Simulation summary

Within r²SCAN-L, Cu2 Ni1 Ta1 (P4mm, #99) is found to have a volume of 13.1 Å³/atom.
Hf1 N3 Zr2 (P$\bar{6}$m2, #187) was studied in GGA-PBEsol, where its elastic constant C33 equals 550.4 GPa, its elastic constant C44 equals 127.3 GPa, its Poisson's ratio (Hill average) equals 0.249, its longitudinal speed of sound in a polycrystal equals 7.121 km/s, its transverse speed of sound in a polycrystal equals 4.114 km/s and its elastic Debye temperature equals 599.6 K.